Formula	Space group	System	Theory	Result
MoVIr2	P4/mmm	on the lattice of NbVIr2	optB86b-vdW	DOS near EF (about ±0.2 eV) 0.939 states/eV per atom; average Fermi velocity 4.095 10⁵ m/s
Al2CuPt2Zr3Mg	Amm2	-	TM	DOS near EF (about ±0.2 eV) 0.399 states/eV per atom
Ni5V	C2/m	ε_[001] = +0.5%, uniaxial	DFT (PBEsol)	DOS near EF (about ±0.2 eV) 1.039 states/eV per atom; total energy per atom referenced to zero strain 0.225 meV/atom; tension-positive uniaxial stress 1.321 GPa
ZnSb	P-1	-	optB86b-vdW	DOS near EF (about ±0.2 eV) 0.106 states/eV per atom
MoCu2Al	P2/m	on the lattice of TiCu2Al	HSE06 hybrid DFT	DOS near EF (about ±0.2 eV) 0.387 states/eV per atom
HfIrCu	Cmcm	-	rev-vdW-DF2	DOS near EF (about ±0.2 eV) 0.538 states/eV per atom
Ni5Ta	P-62m	cell parameters taken from VNi5	DFT (PBEsol)	DOS near EF (about ±0.2 eV) 0.745 states/eV per atom
YRh2Sn	I4/mmm	+1.5% shear strain between [110] and [001]	r2SCAN meta-GGA	DOS near EF (about ±0.2 eV) 0.371 states/eV per atom; average Fermi velocity 5.740 10⁵ m/s; total energy per atom referenced to zero strain 0.843 meV/atom; shearing stress 0.997 GPa
HfSb2	I4/mcm	-	MS-B86bl	DOS near EF (about ±0.2 eV) 0.244 states/eV per atom
AlMoTi4	P4/mmm	cell parameters taken from V4MoAl	HISS	DOS near EF (about ±0.2 eV) 0.768 states/eV per atom
Co3Ir5	P4/mmm	-	DFT-LDA	DOS near EF (about ±0.2 eV) 1.304 states/eV per atom; spin polarisation near the Fermi level -4.09 %; largest on-site spin moment 0.978 Bohr magnetons
Ru2RhTa	I-4m2	cell parameters taken from TaRhCu2	HSE06 hybrid DFT	DOS near EF (about ±0.2 eV) 0.655 states/eV per atom; average Fermi velocity 5.718 10⁵ m/s
HfNbCS	P-6m2	-	PBEsol+SOC	DOS near EF (about ±0.2 eV) 0.343 states/eV per atom
Tl2Se	P-3m1	-	DFT-LDA	DOS near EF (about ±0.2 eV) 0.075 states/eV per atom
ZrRu4Ga3	P4/mmm	-	r2SCAN meta-GGA	DOS near EF (about ±0.2 eV) 0.735 states/eV per atom
Sn2Cu5Ni	Amm2	-	r2SCAN meta-GGA	DOS near EF (about ±0.2 eV) 0.356 states/eV per atom
B2Al2P3Sb	R3m	-	mBEEF	DOS near EF (about ±0.2 eV) 0.164 states/eV per atom
Al3Ru2	P-3m1	on the lattice of Al3Ni2	optB88-vdW	DOS near EF (about ±0.2 eV) 0.282 states/eV per atom
W2RuTiN4	Pmm2	-	rSCAN	DOS near EF (about ±0.2 eV) 0.425 states/eV per atom
SrS4	C2/c	-	DFT-LDA	DOS near EF (about ±0.2 eV) 0.495 states/eV per atom
Au3Nb	P4/nmm	-	HSE06 hybrid DFT	DOS near EF (about ±0.2 eV) 0.494 states/eV per atom
CrC	Fm-3m	(110) biaxial strain, ε = +0.8%	optB88-vdW	DOS near EF (about ±0.2 eV) 0.933 states/eV per atom; average Fermi velocity 2.488 10⁵ m/s; spin polarisation near the Fermi level 55.56 %; largest on-site spin moment 1.612 Bohr magnetons
CrNb6	C2/m	ε_[100] = +1%, uniaxial	HSE06 hybrid DFT	DOS near EF (about ±0.2 eV) 0.913 states/eV per atom; total energy per atom referenced to zero strain 0.576 meV/atom; tension-positive uniaxial stress 1.326 GPa
Zn4ScCa	Pmmm	(001) biaxial strain, ε = +1%	r2SCAN meta-GGA	DOS near EF (about ±0.2 eV) 0.524 states/eV per atom; total energy per atom referenced to zero strain 1.549 meV/atom; average in-plane stress (tensile positive) 1.278 GPa